formula; symmetry; method; remark; average altermagnetic splitting ⟨ΔE⟩ from HSE06 [eV]
MnPdO4; I41md; a study of an altermagnet's splitting in HSE06 (with r²SCAN's k-mesh correction); from a coarse k-mesh; 0.060
CaVOS2; #2; a test of r²SCAN's magnetic order (no splitting calculated); -; 0.000
FeBr3 (iron(III) bromide); #58; a study of an altermagnet's splitting in HSE06 (with r²SCAN+U+rVV10's k-mesh correction); -; 0.045
CoTiO3 (cobalt(II) titanate); #148; a test of r²SCAN+U's magnetic order (no splitting calculated); -; 0.000
triclinic CuWO4; P-1; a test of r²SCAN's magnetic order (no splitting calculated); -; 0.000
Mn2PN3; #36; a study of an altermagnet's splitting in HSE06 (with r²SCAN's k-mesh correction); -; 0.052
MnTc2O8; #15; a study of an altermagnet's splitting in HSE06 (with r²SCAN's k-mesh correction); from a coarse k-mesh; 0.032
CsLiMn2Sb2; #107; a study of an altermagnet's splitting in HSE06 (with r²SCAN's k-mesh correction); from a coarse k-mesh; 0.083
Nd2NiPtO6; #14; a test of r²SCAN+U's magnetic order (no splitting calculated); -; 0.000
ZnFe2Se4; #121; a study of an altermagnet's splitting in HSE06 (with r²SCAN's k-mesh correction); from a coarse k-mesh; 0.040
KMnP; #129; a test of r²SCAN+rVV10's magnetic order (no splitting calculated); -; 0.000
rutile manganese(II) fluoride; -; a study of an altermagnet's splitting in HSE06 (with r²SCAN+rVV10's k-mesh correction); -; 0.059
Cs2AgFeCl6; Fm-3m; a test of r²SCAN+U+rVV10's magnetic order (no splitting calculated); -; 0.000
Ni2PdF6; P42/mnm; a study of an altermagnet's splitting in HSE06 (with r²SCAN+U's k-mesh correction); from a coarse k-mesh; 0.026
RuVO4; I41md; a test of r²SCAN+U's magnetic order (no splitting calculated); -; 0.000
CoF3 (cobalt trifluoride); #15; a study of an altermagnet's splitting in HSE06 (with r²SCAN's k-mesh correction); -; 0.055
LiVSi2O6 pyroxene; -; a test of r²SCAN+U's magnetic order (no splitting calculated); -; 0.000
RbRuF6 (rubidium hexafluororuthenate(V)); #148; a test of r²SCAN+rVV10's magnetic order (no splitting calculated); -; 0.000
CoIBr; Cc; a study of an altermagnet's splitting in HSE06 (with r²SCAN's k-mesh correction); from a coarse k-mesh; 0.087
Fe2S3 (ferric sulfide); #36; a study of an altermagnet's splitting in HSE06 (with r²SCAN's k-mesh correction); -; 0.050
BiMnO2(OH); #9; DFT-HSE06; -; 0.058
LiFeF4; I41md; a study of an altermagnet's splitting in HSE06 (with r²SCAN's k-mesh correction); -; 0.063
TiTcO4; P21/c; a test of r²SCAN+U's magnetic order (no splitting calculated); -; 0.000
CoFeReO6; P42nm; a test of r²SCAN+U's magnetic order (no splitting calculated); -; 0.000
MnSiP2 (manganese silicon phosphide); #122; a study of an altermagnet's splitting in HSE06 (with r²SCAN's k-mesh correction); -; 0.048
MgMn4Te5; #63; a study of an altermagnet's splitting in HSE06 (with r²SCAN+rVV10's k-mesh correction); -; 0.141
FeCrS3; #161; a study of an altermagnet's splitting in HSE06 (with r²SCAN's k-mesh correction); -; 0.041
Ba2YOsO6; Fm-3m; a test of r²SCAN's magnetic order (no splitting calculated); -; 0.000
TlCuFe2S4; Fmm2; a study of an altermagnet's splitting in HSE06 (with r²SCAN+rVV10's k-mesh correction); from a coarse k-mesh; 0.090
FeF3; Fd-3m; a test of r²SCAN+U's magnetic order (no splitting calculated); -; 0.000
ScCrO3 (scandium chromite); #62; a study of an altermagnet's splitting in HSE06 (with r²SCAN+rVV10's k-mesh correction); from a coarse k-mesh; 0.033
CoBr2 (cobalt bromide); #58; a study of an altermagnet's splitting in HSE06 (with r²SCAN+U's k-mesh correction); from a coarse k-mesh; 0.060